With DFT (r2SCAN), we obtain for a neutral Hf vacancy (site 2 of 2) in BaHf4S8 (R-3m) (26-atom cell, from the pure elements) a defect formation energy of 5.67 eV.

With DFT (r2SCAN), we obtain for a neutral phosphorus-site vacancy (V_P) in Al4PSb3 (R3m) (32-atom cell, chemical potentials of the pure elements) a defect formation energy of 3.72 eV.

Calculations on a neutral iridium-on-titanium antisite (Ir_Ti) (site 1 of 2) in Ti5TaIr2 (P-4m2) (32-atom cell, chemical potentials of the pure elements) with rev-vdW-DF2 (remark: doubtful: it includes the strain energy of another functional's geometry) yield a defect formation energy of -1.05 eV.

Calculations on a neutral Ge-on-Bi antisite in Ge2BiGaTe5 (R3m) (36-atom cell, from the pure elements) with r2SCAN+rVV10 yield a defect formation energy of 0.29 eV.

With MACE-MPA-0 (machine-learned potential), we obtain for a neutral aluminum-site vacancy (V_Al) (9-fold site) in Ca3Al4Sn2 (P31m) (54-atom cell, chemical potentials of the pure elements) a defect formation energy of 0.42 eV.

With DFT (PBEsol), we obtain for a neutral O vacancy (next to 1 Al and 2 Ga) in In2GaAlO6 (P1) (30-atom cell, from the pure elements) a defect formation energy of 4.44 eV.

Calculations on the neutral carbon self-interstitial (C_i) in Hf5Ti2C7 (P-1) (42-atom cell, chemical potentials of the pure elements) with PET-MAD-S 1.6 (machine-learned potential) yield a defect formation energy of 2.25 eV.

Calculations on a neutral calcium-site vacancy (V_Ca) in Ca2Pt4CuGe3 (P-4m2) (30-atom cell, chemical potentials of the pure elements) with r2SCAN+SOC (remark: doubtful: it includes the strain energy of another functional's geometry) yield a defect formation energy of 3.57 eV.